Calculations on ordered BeSn0.5Si0.5As2 [I-4] with r2SCAN yield a magnetic moment of 0.00 μB/atom. Calculations on Sc2Sn3Br12 [Ia-3d] with r²SCAN+rVV10 yield a magnetic moment of 0.00 μB/atom. Calculations on O7PbSm2Zr [P-4m2] with r2SCAN (remark: 4f moments left out) yield a magnetic moment of 0.00 μB/atom. Calculations on Li2N3ScSi [C2/m] with r2SCAN yield a magnetic moment of 0.00 μB/atom. With r2SCAN, we obtain for HfLi17MnO36Ta17 [Cm] (remark: the magnetic order is undecided) a magnetic moment of 0.07 μB/atom. Calculations on O7Pb2Zr2 [Fd-3m] with r2SCAN yield a magnetic moment of 0.00 μB/atom. Calculations on Br2Cl4Cs2PbSn [P21/m] with r²SCAN+rVV10 yield a magnetic moment of 0.00 μB/atom. Calculations on Br3LuTb [C2/m] with r²SCAN+rVV10 (remark: 4f moments left out) yield a magnetic moment of 0.00 μB/atom. Calculations on AgHgRhSn [F-43m] with r²SCAN+rVV10 yield a magnetic moment of 0.00 μB/atom. Calculations on Ba3InNdO6 [R-3c] with HSE06 (remark: 4f moments left out) yield a magnetic moment of 0.00 μB/atom. Calculations on Ca4LaV3O13 [P-3] with r²SCAN+U yield a magnetic moment of 0.00 μB/atom. With r2SCAN, we obtain for C2O6Pb [Pa-3] a magnetic moment of 0.00 μB/atom.